Simulation summary

compound, symmetry, case, functional, remark, result
Sr2TiNbO6, C2/m, -, PBEsol, without LO-TO splitting, highest zone-center phonon frequency 782 cm⁻¹
BaSbAs, P21/m, -, PBEsol, -, volume 31.2 Å³ per atom
Au₅Ag₄Sn, "P3m1, No. 156", -, r2SCAN, -, calculated band gap 0.00 eV
Ta₂Mn₃Al, "P4/mmm, No. 123", ε_biax = -1.2% in the (110) plane, rMS-RPBEl, -, net magnetic moment 0.28 μB per atom